Computed values

formula	space group	functional	result
BiSc₃PO	P2₁/m, monoclinic	r2SCAN	reflectivity at 450 nm 39 %; reflectivity at 550 nm 40 %; reflectivity at 633 nm 37 %; reflectivity at 650 nm 37 %
UCa₂Tl₂S₆	C2/m, monoclinic	HSE06	theoretical band gap Eg 2.20 eV
InCoHf₂	C2/m, monoclinic	r2SCAN	interband part of Im ε(ω) at a photon energy of 0.5 eV 70; interband part of Im ε(ω) at a photon energy of 0.75 eV 43; interband part of Im ε(ω) at a photon energy of 1 eV 33; interband part of Im ε(ω) at a photon energy of 1.25 eV 25; interband part of Im ε(ω) at a photon energy of 1.5 eV 21; interband part of Im ε(ω) at a photon energy of 2 eV 18
La2MgPt3Si4	P-4m2	r2SCAN	ρλ figure of merit along the worst transport axis 43.8 ×10⁻¹⁶ Ω m²
CH₃O₇PrS	P4₃, tetragonal	r2SCAN+rVV10	heat of formation -1.81 eV/atom
Ir2ZnGe	P4/mmm	r2SCAN	absolute value of eQV_zz/h at the germanium nucleus 6.64 MHz; position of the highest-frequency peak in the germanium NQR spectrum 1.11 MHz
Ti3Mn2Fe	P4/mmm	r2SCAN	elastic constant C11 180 GPa; elastic constant C12 3.3 GPa; elastic constant C13 21.3 GPa; elastic constant C33 152 GPa; elastic constant C44 62.1 GPa; elastic constant C66 59.5 GPa
Ti₂ZrSb₃	Pmc2₁, orthorhombic	r2SCAN	shortest Ti–Sb bond length 2.72 Å; shortest Zr–Sb bond length 2.96 Å